First-principles data

| formula | symmetry | system | method | calculated band-gap energy [eV] |
|---|---|---|---|---|
| AlFe₄VSi₂ | R3̄m | R3̄m atomic arrangement with 50% mixed pairs | vdW-DF2 | 0.00 |